DFT results

compound, functional, remark, thermochemical threshold Eth(0 K) [eV]
Nb(OH)₃ + O⁺ + 2e⁻ channel in the electron ionization of gas-phase NbO(OH)₃, r2SCAN-D4//ωB97X-D3(BJ), not checked against measurements; a ground state's spin is unsure, 21.95
the gas-phase dissociative electron attachment e⁻ + AlH(SMe) → Al(SMe) + H⁻, ωB97M-V//ωB97X-D3(BJ), not checked against measurements, 0.89
gas-phase ion-pair formation e⁻ + ZnMe2(PH3) → ZnMe(PH3)⁺ + CH3⁻ + e⁻, ωB97M-V//ωB97X-D3(BJ), not checked against measurements, 8.42
OH⁺ + Fe(OH) + 2e⁻ fragmentation channel of gas-phase Fe(OH)₂ under electron impact, CCSD(T)//ωB97X-D3(BJ), not checked against measurements; a ground state's spin is unsure, 17.57
dissociative attachment of an electron to an isolated Se(SiH₃) molecule yielding SiH₃⁻ and atomic Se, PBE0-D3(BJ)//ωB97X-D3(BJ), not checked against measurements, 1.86
NH₂⁺ + RhF₂ + 2e⁻ fragmentation channel of gas-phase RhF₂(NH₂) under electron impact, B2GP-PLYP-D3(BJ)//ωB97X-D3(BJ), not checked against measurements; a ground state's spin is unsure, 12.93
gas-phase dissociative electron attachment e⁻ + HfCpCl3 → HfCl3⁻ + Cp, PBE0-D3(BJ)//ωB97X-D3(BJ), not checked against measurements, 3.24
PF₃⁺ + Pd(PF₃) + 2e⁻ fragmentation channel of gas-phase Pd(PF₃)₂ under electron impact, PBE0-D3(BJ)//ωB97X-D3(BJ), not checked against measurements, 12.52
"dissociative electron ionisation of an isolated FeF(CO)₃ molecule into FeF(CO)₂⁺, neutral CO and 2 outgoing electrons", B2GP-PLYP-D3(BJ)//ωB97X-D3(BJ), not checked against measurements; a ground state's spin is unsure; spin-contaminated, 8.41
gas-phase dissociative electron attachment e⁻ + RuMeCl → RuMe + Cl⁻, CCSD(T)//ωB97X-D3(BJ), not checked against measurements; a ground state's spin is unsure, 0.22
gas-phase DEA reaction SnH₃(NCO) + e⁻ → SnH₂(NCO)⁻ + H, B2GP-PLYP-D3(BJ)//ωB97X-D3(BJ), not checked against measurements, 0.40
gas-phase ion-pair formation e⁻ + In(NHMe)3 → In(NHMe)2⁻ + NHMe⁺ (rearranged) + e⁻, r2SCAN-D4//ωB97X-D3(BJ), not checked against measurements, 6.70
gas-phase dissociative electron attachment e⁻ + GeMe3(NEtMe) → GeMe3 + NEtMe⁻, B2GP-PLYP-D3(BJ)//ωB97X-D3(BJ), not checked against measurements, 2.68
GeF₂I + F⁺ + 2e⁻ channel in the electron ionization of gas-phase GeF₃I, r2SCAN-D4//ωB97X-D3(BJ), not checked against measurements, 22.52
loss of Br⁻ from CHFClBr on gas-phase electron attachment to leave neutral CHFCl, ωB97M-V//ωB97X-D3(BJ), not checked against measurements, -0.53
the gas-phase dissociative electron attachment e⁻ + GeH3(CF3) → GeH2(CF3) + H⁻, B2GP-PLYP-D3(BJ)//ωB97X-D3(BJ), not checked against measurements, 3.06